Calculated properties

gaseous SiMeBr3⁺, doublet, cation of: tribromo(methyl)silane by ωB97X-D3(BJ) => maximum Br-Si-C angle 119 °